DFT results

r²SCAN+SOC run on Ag2Zn3Ga2 in C2/m, (001) surface, 19.6 Å film finished: density of states within about 0.2 eV of the Fermi energy = 0.297 states/eV per atom